Calculated properties

Formula & Symmetry & Method & Result & observed \\
\hline
orthorhombic ordered CaSe$_{0.25}$S$_{0.75}$ & Cmmm, No. 65 & r²SCAN & volumetric mass density 2.92 g/cm^3; formation energy ΔE$_{cp}$ relative to the most competing phases 8 meV atom⁻¹; cohesive energy 4.88 eV per atom & - \\
LaTiTaO6 & C2/c & PBE & volumetric mass density 6.18 g/cm^3; cohesive energy 7.22 eV per atom & - \\
cubic GaAsH$_2$ & P2$_1$3, No. 198 & r²SCAN & volumetric mass density 3.68 g/cm^3; formation energy ΔE$_{cp}$ relative to the most competing phases 166 meV atom⁻¹; cohesive energy 2.66 eV per atom & - \\
Pb2ScSbO6 & R3 & r2SCAN+rVV10 & volumetric mass density 8.47 g/cm^3; formation energy ΔE$_{cp}$ relative to the most competing phases 8 meV atom⁻¹; cohesive energy 5.15 eV per atom & - \\
ZnMn4S5 & R3m & r2SCAN+rVV10 & volumetric mass density 3.58 g/cm^3; formation energy ΔE$_{cp}$ relative to the most competing phases 7 meV atom⁻¹; cohesive energy 4.16 eV per atom & - \\
cubic K$_2$ReBr$_6$ & - & r2SCAN+rVV10 & volumetric mass density 4.51 g/cm^3; formation energy ΔE$_{cp}$ relative to the most competing phases -69 meV atom⁻¹; cohesive energy 3.26 eV per atom & density 4.4 g/cm³ (J1_1 type, X-ray density) \\
rhombohedral Rb$_2$Ac$_3$AsS$_4$ & R$\bar{3}$m, No. 166 & r2SCAN+rVV10 & volumetric mass density 5.37 g/cm^3; formation energy ΔE$_{cp}$ relative to the most competing phases 3 meV atom⁻¹; cohesive energy 4.95 eV per atom & - \\
tetragonal FeOF & P4$_2$/m, No. 84 & r2SCAN+U & volumetric mass density 4.61 g/cm^3; formation energy ΔE$_{cp}$ relative to the most competing phases 2 meV atom⁻¹ & FeOF (rutile, P42/mnm): density 4.55 g/cm³ (single crystal, X-ray density, X-ray cell) \\
hexagonal U$_3$TiSb$_5$ & P6$_3$/mcm, No. 193 & r2SCAN+rVV10 & volumetric mass density 10.04 g/cm^3; cohesive energy 4.78 eV per atom; Fermi-level density of states 0.66 per eV per atom & - \\
Ba2TaO3(BO3) & Cc & r²SCAN & volumetric mass density 6.25 g/cm^3; cohesive energy 6.68 eV per atom & - \\
tetragonal Li$_2$PdH$_2$ & I4/mmm, No. 139 & r²SCAN & volumetric mass density 4.14 g/cm^3; formation energy ΔE$_{cp}$ relative to the most competing phases -37 meV atom⁻¹; cohesive energy 2.85 eV per atom; Fermi-level density of states 0.07 per eV per atom & - \\
trigonal SrTc$_2$O$_8$ & P$\bar{3}$m1, No. 164 & PBE & volumetric mass density 2.73 g/cm^3; cohesive energy 5.56 eV per atom & - \\